Calculated properties

Q: What does HSE06 hybrid DFT give for Ni4InSn2Sb (Pmm2)?
A: The average volume per atom is 16 Å³ per atom.

Task: estimate the DFT-LDA result for ZrInAl2 (#123) (remark: without LO-TO splitting).
Answer: maximum zone-center phonon frequency (no LO-TO splitting) 300 cm^-1

Q: What does r2SCAN meta-GGA give for PdCo2RhO6 (#146) (50% unlike-species pairs, R3 ordering)?
A: The highest spin magnetic moment among all atomic sites is 2.340 μB.

Task: estimate the r2SCAN meta-GGA result for In2Ga3AlAs6 (#21) (+1.5% equibiaxial strain in (001)).
Answer: average volume per atom 25 Å³ per atom

Task: estimate the HSE06 hybrid DFT result for Sc5AlGaN7 (#160).
Answer: calculated bandgap 1.2 eV

Task: estimate the SevenNet-l3i5 (machine-learned potential) result for Ba2TlO3F (#129).
Answer: average volume per atom 19 Å³ per atom

Q: What does WC give for YNiMn (#51)?
A: The mean density of states in a window of roughly ±0.2 eV centred on EF is 1.227 states/eV per atom.

Task: estimate the DFT (PBEsol) result for VIn3O6 (R3) (spins alternating (10-11) planes) (remark: doubtful: the average over energy may be far from the value at the Fermi level itself, and can even change the other way).
Answer: mean density of states in a window of roughly ±0.4 eV centred on EF 0.398 states/eV per atom